Calculated properties

r²SCAN predicts that LaPt$_{2}$TiZn (I$\bar{4}$m2, no. 119) has a ρλ product along the least favorable axis of 29.6 ×10⁻¹⁶ Ω m² and a current spin polarisation P of -16 %.
r²SCAN predicts that C$_{2}$GaMo$_{4}$Zn (P$\bar{6}$m2, no. 187) has a ρλ product along the least favorable axis of 36.2 ×10⁻¹⁶ Ω m².
r²SCAN predicts that Dy$_{3}$Ga$_{8}$Rh$_{3}$ (Immm, no. 71) has a ρλ product along the least favorable axis of 30.0 ×10⁻¹⁶ Ω m².
r²SCAN predicts that Co$_{2}$Zr$_{3}$ (C2/m, no. 12) has a ρλ product along the least favorable axis of 31.5 ×10⁻¹⁶ Ω m² and a current spin polarisation P of 12 %.
r²SCAN gives GaMg$_{2}$Pt$_{9}$ (P4/mmm, no. 123) a ρλ product along the least favorable axis of 12.0 ×10⁻¹⁶ Ω m².
r²SCAN gives Sc2MgPd (P4/mmm) a ρλ product along the least favorable axis of 17.0 ×10⁻¹⁶ Ω m².
r²SCAN predicts that Ru$_{6}$Ti$_{5}$V (Immm, no. 71) has a ρλ product along the least favorable axis of 19.0 ×10⁻¹⁶ Ω m².
r²SCAN gives NiSiTe (Pca2$_{1}$, no. 29) a ρλ product along the least favorable axis of 97.3 ×10⁻¹⁶ Ω m².
r²SCAN gives Au$_{3}$Cu$_{2}$Pd$_{7}$ (Fmmm, no. 69) a ρλ product along the least favorable axis of 14.9 ×10⁻¹⁶ Ω m².
r²SCAN predicts that Co$_{6}$CrMn$_{5}$ (Immm, no. 71) has a ρλ product along the least favorable axis of 19.8 ×10⁻¹⁶ Ω m² and a current spin polarisation P of 76 %.
r²SCAN gives As$_{2}$BaCrPd (I$\bar{4}$m2, no. 119) a ρλ product along the least favorable axis of 491 ×10⁻¹⁶ Ω m².
r²SCAN predicts that AuBa$_{3}$Rh (P2$_{1}$/m, no. 11) has a ρλ product along the least favorable axis of 72.6 ×10⁻¹⁶ Ω m².
r²SCAN gives InMg$_{2}$ (P$\bar{6}$2m, no. 189) a ρλ product along the least favorable axis of 16.8 ×10⁻¹⁶ Ω m².
r²SCAN predicts that B$_{4}$HfIr$_{3}$ (P6$_{3}$/m, no. 176) has a ρλ product along the least favorable axis of 29.8 ×10⁻¹⁶ Ω m².
r²SCAN predicts that In$_{4}$LaMgPd$_{2}$ (Amm2, no. 38) has a ρλ product along the least favorable axis of 23.9 ×10⁻¹⁶ Ω m².
r²SCAN gives BCSc (P6$_{3}$/mmc, no. 194) a ρλ product along the least favorable axis of 19.5 ×10⁻¹⁶ Ω m².
r²SCAN gives Sc4MgPd3 (P4/mmm) a ρλ product along the least favorable axis of 13.4 ×10⁻¹⁶ Ω m².
r2SCAN+rVV10 gives LaTe$_{2}$Y (R3m, no. 160) a ρλ product along the least favorable axis of 60.4 ×10⁻¹⁶ Ω m².
r²SCAN gives As$_{2}$Rh$_{2}$Sr (P4/nmm, no. 129) a ρλ product along the least favorable axis of 44.7 ×10⁻¹⁶ Ω m² and a current spin polarisation P of 5 %.
r²SCAN predicts that μ-Fe$_{6}$Ta$_{7}$ has a ρλ product along the least favorable axis of 44.5 ×10⁻¹⁶ Ω m².
r²SCAN gives PdSn$_{2}$Sr (Cmcm, no. 63) a ρλ product along the least favorable axis of 28.0 ×10⁻¹⁶ Ω m².
r²SCAN predicts that ScMg3Au12 (P4/mmm) has a ρλ product along the least favorable axis of 15.9 ×10⁻¹⁶ Ω m².
r²SCAN gives Ti2Nb4In3C3 (C2/c) a ρλ product along the least favorable axis of 35.6 ×10⁻¹⁶ Ω m².
r²SCAN predicts that In$_{4}$LaY$_{3}$ (Pmma, no. 51) has a ρλ product along the least favorable axis of 36.9 ×10⁻¹⁶ Ω m² and a current spin polarisation P of -7 %.
r²SCAN predicts that Cu3P (P-3m1) has a ρλ product along the least favorable axis of 54.0 ×10⁻¹⁶ Ω m².
r²SCAN gives Ni$_{6}$RuW$_{2}$ (C2/m, no. 12) a ρλ product along the least favorable axis of 15.7 ×10⁻¹⁶ Ω m².
r2SCAN+rVV10 gives AuCs$_{2}$Pd$_{2}$ (R$\bar{3}$m, no. 166) a ρλ product along the least favorable axis of 106 ×10⁻¹⁶ Ω m² and a current spin polarisation P of 2 %.
r²SCAN predicts that Ge$_{4}$La$_{2}$Ni$_{3}$Sn (P$\bar{4}$m2, no. 115) has a ρλ product along the least favorable axis of 55.4 ×10⁻¹⁶ Ω m².
r²SCAN predicts that MnPt$_{2}$W (P4/mmm, no. 123) has a ρλ product along the least favorable axis of 17.1 ×10⁻¹⁶ Ω m².
r²SCAN predicts that IrLa$_{4}$Si (P2$_{1}$/m, no. 11) has a ρλ product along the least favorable axis of 33.6 ×10⁻¹⁶ Ω m² and a current spin polarisation P of 3 %.
r²SCAN gives CrRh2Ir (Amm2) a ρλ product along the least favorable axis of 14.6 ×10⁻¹⁶ Ω m².
r²SCAN predicts that Zr3Ru3Ge2Si (P-62m) has a ρλ product along the least favorable axis of 50.5 ×10⁻¹⁶ Ω m².